DFT results

CsDyZnTe$_{3}$ (Cmcm, #63) by r2SCAN+rVV10, Reuss's bound at 300 K => Reuss bulk modulus at 300 K from dispersion-corrected r2SCAN 20.0 GPa
zinc-blende magnesium telluride by r2SCAN+rVV10, Reuss's bound at 300 K => Reuss bulk modulus at 300 K from dispersion-corrected r2SCAN 37.8 GPa